First-principles data

compound & space group & case & method & calculated E$_{gap}$ [eV] \\
\hline
MgZn$_4$Se$_5$ & #119 & -4.5% equibiaxial strain in (001), other strain components zero & HSE06 & 2.96 \\
GeTiO$_4$ & #65 & lattice parameters set to GeSiO$_4$ values & LDA & 1.42 \\